{"formula": "α-AlF3(01-12) plus one AlF3 unit", "case": "reaction Al* + F* + CH3SH(g) → Al(SCH3)* + HF(g) at the added Al atom (originally bonded to 5 F), in-plane supercell area: 1.92 nm2", "xc": "RPBE//r2SCAN+rVV10", "remark": "not checked against measurements", "reaction energy of the ligand's uptake [eV]": 0.84}
{"formula": "the reaction RuH(PF3)4* → Ru(PF3)4* + H* on Ru(0001)", "xc": "optB88-vdW//rev-vdW-DF2", "remark": "this method puts whole depositions too far uphill; a bond is so stretched that an adsorbate may be little more than its pieces", "reaction energy (each species adsorbed separately) [eV]": -0.34}
{"formula": "amorphous oxide of In and Ga in the atomic ratio 2:1", "case": "O atom (bonded to 4 In; 3.69 Å from the defect) at interstitial H (charge -1; as H on metal; nearest metals In at 1.9 Å, In at 2.0 Å, In at 2.4 Å, Ga at 2.7 Å and Ga at 3.2 Å)", "xc": "HSE06 on r2SCAN geometries", "remark": "such values missed their lab check; a learned potential made the glass; usually not the lowest form at this charge", "quadrupole coupling C_Q of ¹⁷O [MHz]": -2.63}
{"formula": "Ga DB (As_2O back-bonded) near Al2O3/GaAs(001) with Ga termination", "case": "0.8 Å into the GaAs from interface 1, the upper cation-terminated (001) face of GaAs against Al2O3, total charge +1, reaction: Ga-H → bare Ga + H in a nearby bond", "xc": "r2SCAN + harmonic transition-state theory", "remark": "one path at one site in one model; the bonds that change differ from those named; the products have a lower arrangement; only H's modes are counted, with one too many at the saddle; no tunnelling; not checked against measurements", "kinetic isotope effect on the reverse rate, hydrogen over deuterium (at 125 °C)": 1.1, "kinetic isotope effect on the reverse rate, hydrogen over deuterium (at 400 °C)": 1.0}
{"formula": "isolated system of one neutral scandium atom and one neutral lanthanum atom", "case": "minimum-energy electronic state among those found", "xc": "scalar-relativistic r2SCAN", "energy of the next electron configuration found above the lowest (1.3 Å apart) [eV]": 0.33, "energy of the next electron configuration found above the lowest (1.4 Å apart) [eV]": 0.78, "energy of the next electron configuration found above the lowest (1.5 Å apart) [eV]": 0.58, "energy of the next electron configuration found above the lowest (1.6 Å apart) [eV]": 0.39, "energy of the next electron configuration found above the lowest (1.8 Å apart) [eV]": 0.08, "energy of the next electron configuration found above the lowest (2 Å apart) [eV]": 0.25}
{"formula": "β-Si3N4(0001) with 6.0 NH2/nm² and 6.0 NH/nm²", "case": "band of the antisymmetric N-H stretch of hydrogen-bonded NH2 bonded to two Si (one mode per cell) at the reacting site after the step N-MoF5* + NH3 → N-MoF4(NH2)* + HF (earlier: MoF6 binds at N-H and loses F as HF; one surface proton had also moved), slab model with a cell area of 1.5 nm²", "xc": "r2SCAN+rVV10", "remark": "the product may have lower forms", "mean length of the stretching bonds [Å]": 1.038, "Cartesian force constant between the bond's two atoms (along the bond) [eV/Å²]": 31.4, "hydrogen-bond length from H to N [Å]": 1.87}
{"formula": "3C-SiC", "sg": "F-43m", "case": "Nb on C's site", "xc": "DFT-r2SCAN", "remark": "the spin is unsure", "unpaired electrons (charge +3)": 0.0, "unpaired electrons (charge +2)": 1, "unpaired electrons (charge +1)": 0.0, "local moment on the Nb atom (charge +2, in its PAW sphere) [μB]": 0.38}
{"formula": "Cu(111) slab, initially bare, with I surface coverage of 4.6 atoms per square nanometre", "case": "removal of one surface atom as Cu(g), in-plane supercell area: 0.66 nm2", "xc": "r2SCAN+rVV10", "remark": "not checked against measurements; an upper bound", "removal energy (at the easiest site found, with any ligands taken from the surface) [eV]": 4.75}
{"formula": "a shorted capacitor of wurtzite AlN (0001) between NbN(110) electrodes", "case": "8 cation planes thick, rock-salt NbN strained to fit the film, abrupt single-domain model, at the interface that the polarization points toward", "xc": "r2SCAN+rVV10", "remark": "not checked against measurements", "areal density of contacts from the film's N to the electrode's Nb [per nm²]": 2.4, "shortest length of contacts from the film's N to the electrode's Nb [Å]": 2.76, "mean length of contacts from the film's N to the electrode's Nb [Å]": 2.77}
{"formula": "amorphous In-Ga-Zn-O (In:Ga:Zn = 4:2:3)", "case": "O atom (bonded to 1 Ga and 3 Zn; 3.37 Å from the defect) at interstitial H (charge +1; as a hydroxyl; nearest metals Ga at 2.4 Å, Zn at 2.5 Å, In at 2.5 Å, Zn at 2.7 Å and In at 2.7 Å)", "xc": "LAK on r2SCAN geometries", "remark": "such values missed their lab check; a learned potential made the glass", "quadrupole coupling C_Q of ¹⁷O [MHz]": -1.50}
{"formula": "reaction CoCp2* + H* → Co(Cp)* + CpH* on Al/Co-terminated CoAl(110)", "xc": "rev-vdW-DF2", "remark": "this method puts whole depositions too far uphill; the program warned about an electronic state", "reaction energy (each species adsorbed separately) [eV]": -1.41}
{"formula": "wurtzite InN", "sg": "P63mc", "case": "interstitial Al", "xc": "DFT-r2SCAN", "Bader charge of the Al atom (defect charge +3) [e]": 2.39}
{"formula": "freestanding ZrO2 membrane with (011) faces and 8 cation layers, derived from the monoclinic P21/c polymorph", "case": "HF uptake: 3 per 38 Å² per face", "xc": "one-shot HSE06 on r2SCAN+rVV10 orbitals and geometries", "remark": "not checked against measurements; sensitive to the arrangement of H", "change in ionisation energy from the bare film (from the bulk band edge, mean of both faces) [eV]": 1.55}
{"formula": "reaction SnCl(NH2)3(g) + e⁻ → SnCl(NH2)2⁺(g) + NH2⁻(g) + e⁻", "xc": "B2GP-PLYP-D3(BJ)//ωB97X-D3(BJ)", "remark": "not checked against measurements", "thermochemical threshold energy at 0 K [eV]": 9.68}
{"formula": "AlN(10-10) surface with one NH2 bonded to each topmost Al atom and one H to each topmost N atom", "case": "reaction N-AlMe(OiPr)* + NH2 → N-Al(OiPr)(CH2)* + NH3 (hydrogen abstraction by a radical; following N-H* + AlMe2(OiPr) → N-AlMe(OiPr)* + CH4; the grafted Al is bonded to one N and one NH2 of the surface), computational cell spanning 0.93 nm^2", "xc": "RPBE//r2SCAN+rVV10", "remark": "not checked against measurements; no other adsorption site was searched", "adsorption energy before reaction (negative if bound) [eV]": 0.00}
{"formula": "hexagonal La2O3", "sg": "P-3m1", "case": "Zr on La's site, net spin 0 μB at charge +1 and 1 μB at charge 0, in a metastable form at charge +1", "xc": "HISS", "remark": "such values missed their lab check", "relaxation energy (charge +1, from the geometry of charge 0) [eV]": 1.22, "Huang Rhys factor (charge +1, from the geometry of charge 0)": 34, "effective phonon energy (charge +1, along the +1/0 configuration coordinate) [meV]": 31, "effective phonon energy (charge 0, along the +1/0 configuration coordinate) [meV]": 29}
{"formula": "reaction TaCp(CO)* → Ta(Cp)* + CO* on Al-terminated Al3Ta(110)", "xc": "optB88-vdW//rev-vdW-DF2", "remark": "this method puts whole depositions too far uphill", "reaction energy (each species adsorbed separately) [eV]": 1.17}
{"formula": "α-quartz SiO2", "sg": "P3221", "case": "Sc on Si's site, charge +1, spin 1, about C1 symmetry, nucleus: Si with 4 O at 1.61 to 1.66 Å, 1.66 Å from the atom with the most spin", "xc": "DD-PBE0 on HSE06 geometries", "remark": "a lower, rearranged state exists", "net spin on the atom (in its Voronoi cell) [electrons]": 0.002}
{"formula": "gaseous NbI", "case": "name: niobium monoiodide", "xc": "ωB97M-V//ωB97X-D3(BJ)", "remark": "a ground state's spin is unsure", "Nb 4d share of the extra electron's orbital in the relaxed anion [%]": 88, "I 5p share of the extra electron's orbital in the relaxed anion [%]": 7, "share of the extra electron's orbital in the relaxed anion that lies outside the free atoms' occupied shells [%]": 6, "root-mean-square radius of the extra electron's orbital in the relaxed anion [Å]": 1.6}
{"formula": "near-interface oxygen vacancy in a-Al2O3/a-InGaZn4O7", "case": "site with 2 Al and 1 Zn neighbors in amorphous Al2O3, 0.7 Å away from interface 1", "xc": "DFT-HSE06", "remark": "one site in one model; one charge is only metastable; includes a wider rearrangement of the stack; not converged with the cell's size; a lower structure may be missing; this method missed its lab check", "transition level above valence band of amorphous Al2O3 (+2/0) [eV]": 3.10, "transition level below conduction band of amorphous Al2O3 (+2/0) [eV]": 2.34}
{"formula": "I-transfer step from adsorbed BI3 to the Mo(111) surface, BI3* → BI2* + I*", "xc": "harmonic transition-state theory on optB88-vdW//rev-vdW-DF2", "remark": "the same calculation in rev-vdW-DF2 missed its lab check on barriers; no saddle was found on the path; a reactant or product has no intact minimum; further bonds break past the saddle", "log10 of the forward rate constant in s⁻¹ (200 °C)": 12.6, "log10 of the forward rate constant in s⁻¹ (300 °C)": 12.7, "log10 of the forward rate constant in s⁻¹ (400 °C)": 12.8, "log10 of the reaction probability per collision from the gas (300 °C)": 0.0}
{"formula": "gaseous GeF2I2", "case": "name: difluorodiiodogermane", "xc": "ωB97M-V without VV10//ωB97X-D3(BJ)", "dipole moment [D]": 2.27}
{"formula": "dissociation of gaseous NbCl4⁺ into NbCl3 and Cl⁺", "xc": "ωB97M-V//ωB97X-D3(BJ)", "remark": "not checked against measurements", "dissociation energy at 0 K [eV]": 9.12}
{"formula": "the reaction CHNH* → HCN* + H* on Ir(111)", "xc": "rev-vdW-DF2", "N-H distance in the transition state (breaking bond) [Å]": 1.41, "magnitude of the transition state's imaginary frequency (rigid slab) [cm-1]": 1431, "net Bader charge on the adsorbate in the transition state [e]": -0.35, "zero-point correction to the forward barrier [eV]": -0.22}